DFT results

LAK predicts that the calcium cadmium oxide CaCdO2 (space group P4/mmm) (remark: doubtful: it includes the strain energy of another functional's geometry) has a mixing enthalpy with respect to Fm-3m CdO and Fm-3m CaO of -15.48 meV atom⁻¹.